Computed values

At the GW (G₀W₀@PBE) level, sphalerite (ZnS) (at a pressure of 1.5 GPa) shows a calculated band gap of 3.5 eV. Experimentally, ZnS (zincblende, F-43m) at ambient pressure has a band gap of 3.66 eV (300 K).
At the DFT-PBEsol level, intermetallic Al$_{3}$Ag [P4/mmm] (same cell size and shape as Ru$_{3}$Ag) shows a calculated band gap of 0.0 eV.
At the PBE0 level, ordered AlSb$_{0.25}$As$_{0.75}$ [P$\bar{4}$3m] shows a calculated band gap of 2.0 eV.
At the DFT-r2SCAN level, Hf$_{2}$VCN$_{2}$ [P3m1] shows a calculated band gap of 0.0 eV.
At the PBE0@PBE level, ordered Mg$_{0.5}$Zn$_{0.5}$Se [R3m] shows a calculated band gap of 3.4 eV.
At the GW (G₀W₀@PBEsol) level, AlBN$_{2}$ [R3m] (+3% (0001) biaxial strain) shows a calculated band gap of 4.5 eV.
At the DFT-PBE level, L12 Pt$_{3}$Sc shows a calculated band gap of 0.0 eV.
According to DFT-HSE06, ordered AlP$_{0.5}$Sb$_{0.5}$ [P3m1] (-3% (0001) biaxial strain) has a calculated band gap of 0.7 eV.